{"compound": "Si(100)-(2×1), with one Cl on each dimer atom", "system": "one impact of a neutral 35 eV Ar atom, incident along the normal, on a line that passes 1.91 Å from Si 1.2 Å below the top and 0.14 Å from Si 2.5 Å below the top, slab at 0 K, depths below the host's highest atom, negative above it", "method": "r2SCAN molecular dynamics", "remark": "one trajectory, not a mean", "projectile kinetic energy at 548.7 fs [eV]": 0.02}
{"compound": "clean W(100)", "system": "one impact of a neutral 15 eV He atom, incident along the normal, on a line that passes 0.19 Å from W 1.5 Å below the top and 0.21 Å from W 4.7 Å below the top, slab at 0 K, depths below the host's highest atom, negative above it", "method": "r2SCAN molecular dynamics", "remark": "one trajectory, not a mean", "projectile kinetic energy at 0.5 fs [eV]": 14.89, "projectile kinetic energy at 2.9 fs [eV]": 14.64, "projectile kinetic energy at 5.4 fs [eV]": 14.03, "projectile kinetic energy at 7.9 fs [eV]": 12.76, "projectile kinetic energy at 10.6 fs [eV]": 10.93, "projectile kinetic energy at 14.2 fs [eV]": 0.93}
{"compound": "bare Pt(111)", "system": "one impact of a neutral 6.8 eV Xe atom, incident at 45° from the normal, on a line that passes 0.44 Å from Pt at the top and 1.89 Å from Pt at the top, slab at 0 K, depths below the host's highest atom, negative above it", "method": "r2SCAN molecular dynamics", "remark": "one trajectory, not a mean", "projectile kinetic energy at 130.1 fs [eV]": 3.01, "projectile kinetic energy at 136.1 fs [eV]": 2.72, "projectile kinetic energy at 194.8 fs [eV]": 3.60, "projectile kinetic energy at 222.9 fs [eV]": 3.65, "projectile kinetic energy at 251 fs [eV]": 3.65, "projectile kinetic energy at 307.3 fs [eV]": 3.59}